Crystal  System  Method  Remark  E_TS(covered) − E_TS(clean), both relative to the gas phase [eV]
RuF₅* dissociation to RuF₄* + F* on O/Ru(0001) with 9.8 O atoms/nm²  1.02 nm² of surface per periodic cell  RPBE//rev-vdW-DF2  it binds differently on the clean surface  3.41
reaction Si₂Cl₆* → 2 SiCl₃* on Ni/Si-terminated NiSi(111) precovered with 1.7 CH₂CHCH₂ per nm²  1.16 nm² of surface per periodic cell  RPBE//rev-vdW-DF2  the layer rearranges into a higher form than its reference, and a lower one may exist; DFT didn't follow the whole path; the clean surface's value is doubtful; it binds differently on the clean surface  1.06
CH₃CH(CH₃)OH* dissociating into CH₃CH(CH₃)O* and H* on Mo (110) precovered with 1.1 methylbenzene per square nanometre  1.75 nm² of surface per periodic cell  RPBE//rev-vdW-DF2  the clean surface's cell may differ in width  0.12
reaction Ru(acac)3* → Ru(CH3C(O)CC(CH3)O)(acac)2* + H* on Al-terminated RuAl(100) precovered with 14.9 Al per nm²  1.61 nm² cell, acac: acetylacetonate  r2SCAN+rVV10//rev-vdW-DF2  the same calculation in rev-vdW-DF2 missed its lab check on clean surfaces' barriers; the barrier may be far too high, as the path may not begin at the reactant's lowest pose; the layer is metastable; the barrier may be too low, as DFT didn't follow the whole path; it binds differently on the clean surface  -1.38